DFT results

Formula & Space group & Case & Theory & Remark & ΔHf [eV per atom] \\
\hline
Pb6 S5 Se1 & P-3m1 & - & MACE-MPA-0 (machine-learned potential) & - & -0.5 \\
TiHfGe2Si2 & C2 & - & PBEsol & - & -0.6 \\
ordered Cd0.25Zn0.75Te & P3m1 & - & PBE & - & -0.4 \\
Ge1 Ni1 Pd1 & P4/nmm & - & PBEsol & - & -0.5 \\
Pb4SSe2Te & Pm & - & MS2 & doubtful: it includes the strain energy of another functional's geometry & -0.4 \\
Ba1 Ca1 O6 Ti2 & P4/mmm & - & r2SCAN & doubtful: it includes the strain energy of another functional's geometry & -3.4 \\
As2 In7 P5 & C2 & C2 site ordering, fraction of unlike pairs = 43% & PBE & doubtful: it includes the strain energy of another functional's geometry & -0.3 \\
Sr2LaNbO6 & P4/mmm & - & PBEsol & - & -2.7 \\